Calculated properties

Co4(HPO2Cl)(H2PO2)3Cl4·4H2O (space group P1) / r2SCAN+U+rVV10 / bulk modulus: 18 GPa
Y4Zr3Ta4C8 (space group C2/m) / DFT-r2SCAN / bulk modulus: 134 GPa
Ta3N5 (space group Cmcm) / r2SCAN+rVV10 / bulk modulus: 264 GPa
PbCu4Au3O12 (space group Im-3) / r2SCAN+U / bulk modulus: 182 GPa
Mg3Sn3Sb2I12 (space group P3m1) / r2SCAN+rVV10 / bulk modulus: 17 GPa
SrTh2GeBiSb (space group P3m1) / r2SCAN+rVV10 / bulk modulus: 61 GPa
PtSbI (space group P-1) / r2SCAN+rVV10 / bulk modulus: 37 GPa
LaPd3Si (space group P4mm) / DFT-r2SCAN / bulk modulus: 122 GPa
CsAl7O2N6 (space group I-4m2) / r2SCAN+rVV10 / bulk modulus: 160 GPa
BaNiSnSe2S2 (space group P4/nbm) / DFT-r2SCAN / bulk modulus: 30 GPa
AlNbO3 (space group P21) / DFT-r2SCAN / bulk modulus: 166 GPa
zinc-blende CdS (space group F-43m) / r2SCAN+rVV10 / bulk modulus: 63 GPa; vs measured: CdS (wurtzite, P63mc): bulk modulus = 62 GPa (298 K)